Computed values

We ran HSE on SnNiSrSi (Pm) and found that its theoretical band gap is 0.00 eV.
We ran BEEF-vdW on a (100) surface slab of CuAg8 (film thickness ~9 Å, {731}-oriented with respect to the parent cubic axes, Zn in place of the outermost Ag) and found that its theoretical band gap is 0.00 eV.